{"formula": "[Hf(C4H3O5)(OH)3]²⁻ dissolved in water", "case": "octahedral, singlet, ligand bound by 1 alcohol O and 2 carboxyl O; ligand, in any protonation state: L-malate", "xc": "B3LYP-D4/C-PCM with 12 explicit outer waters", "mean bond length from Hf to the ligand's alcohol O [Å]": 2.100, "mean bond length from Hf to the ligand's carboxyl O [Å]": 2.234, "mean bond length from Hf to hydroxide [Å]": 2.054, "number of hydrogen bonds donated to the outer waters": 2, "number of hydrogen bonds accepted from the outer waters": 9}